Task: estimate the GGA-PBEsol result for randomly placed interstitial O atoms in Ni2Si [Pnma] (6.2 per 100 lattice sites).
Answer: shortest O–O distance 3.18 Å, minimum O–Si nearest-neighbor distance 1.74 Å, minimum O–Ni nearest-neighbor distance 1.97 Å, shortest Si–Si distance 2.83 Å, minimum Si–Ni nearest-neighbor distance 2.15 Å and shortest Ni–Ni distance 2.39 Å